Computed values

La1 Ni1 O4 Sr1 (I4mm); hybrid DFT (HSE06); total magnetic moment per atom: 0.1 Bohr magnetons per atom
MnNiSn (P63/mmc), (11-20) surface, 4.3 Å film; DFT (PBEsol); total magnetic moment per atom: 1.3 Bohr magnetons per atom
Co4 Ni2 Pd1 Pt5 (Imm2); r2SCAN+rVV10; total magnetic moment per atom: 1.0 Bohr magnetons per atom
Cl6 Cs2 Mn1 (Fm-3m); vdW-DF2; total magnetic moment per atom: 0.3 Bohr magnetons per atom